With HSE, we obtain for the (1 0 0) La3GeN surface in P4/mbm, tetragonal (slab thickness = 10.5 Å) a calculated bandgap of 0.0 eV.